Simulation summary

DFT-r2SCAN predicts that BaAu2O2 (I41/amd) (remark: doubtful) has an average nearest-neighbour interatomic distance of 2.150 Å, a length of lattice vector c of 10.62 Å and a ⟨dNN⟩ (Au site, 2-fold coordination) of 2.036 Å.
DFT-r2SCAN gives TaCo5 (P-62m) (on the lattice of TaCu5) an average nearest-neighbour interatomic distance of 2.543 Å and a ⟨dNN⟩ (Co site, 12-fold coordination) of 2.610 Å.
DFT-r2SCAN predicts that Cu₂MnSiSSe₃ (No. 8) (at the lattice parameters of Cu₂CdSiSSe₃) has an average nearest-neighbour interatomic distance of 2.295 Å and a ⟨dNN⟩ (Mn site, 4-fold coordination) of 2.563 Å.
DFT-r2SCAN gives V₅Cr₃ (No. 123) (uniaxially strained by +2% along [110], zero transverse strain) an average nearest-neighbour interatomic distance of 2.491 Å, a shortest center-to-vertex distance in the V coordination polyhedron of 2.478 Å and a longest V–neighbour distance in the first coordination sphere of 3.019 Å.
DFT-r2SCAN gives ZrPdCuIn (No. 216) (at the lattice parameters of TiPdCuIn) an average nearest-neighbour interatomic distance of 2.735 Å and a ⟨dNN⟩ (Zr site, 8-fold coordination) of 2.735 Å.
DFT-HSE06 predicts that GaAl2N3 (Amm2) (on the lattice of InAl2N3) has an average nearest-neighbour interatomic distance of 1.978 Å and a ⟨dNN⟩ (Ga site, 5-fold coordination) of 2.102 Å.
DFT-r2SCAN predicts that Be₂Zn₃S₅ (No. 160) (at the lattice parameters of Be₂Zn₃Se₅) has an average nearest-neighbour interatomic distance of 2.314 Å and a ⟨dNN⟩ (S site, 4-fold coordination) of 2.373 Å.
DFT-r2SCAN predicts that Sc₄Mn₂Fe₂Si₃Ge (No. 6) (+3% biaxial strain in (010), no Poisson relaxation) has an average nearest-neighbour interatomic distance of 2.620 Å, a shortest center-to-vertex distance in the Ge coordination polyhedron of 2.571 Å and a longest Ge–neighbour distance in the first coordination sphere of 2.847 Å.